Simulation summary

Hf3Te2 in I4/mmm / DFT-PBEsol / near-Fermi-level density of states (DOS, window half-width ≈ 0.2 eV) 0.508 states/eV per atom
HfPdCuSi2 in I-4m2 / MACE-MPA-0 (machine-learned potential) / average volume per atom 14.8 Å^3/atom